1. Rh4NiFe5 [P3m1]: GGA-PBEsol formation energy 0.10 eV/atom
2. AgInTe2 [I-42d]: SCAN (remark: doubtful: it includes the strain energy of another functional's geometry) formation energy -0.31 eV/atom; vs measured: formation enthalpy -123 kJ/mol
3. Sc2Ni2O7 [Fd-3m]: r²SCAN formation energy -2.29 eV/atom
4. TaIr2Co [Ama2]: LDA formation energy -0.54 eV/atom
5. RbNaCu4Cl4I2 [Pm]: SG4 formation energy -0.81 eV/atom
6. ordered W0.25Mo0.75Se2 [P-6m2]: vdW-DF2 formation energy -0.53 eV/atom
7. TaMo3Se6Te2 [P-6m2]: LDA (remark: doubtful: it includes the strain energy of another functional's geometry) formation energy -0.58 eV/atom
8. CdIn2O4 [R3m]: r²SCAN formation energy -1.67 eV/atom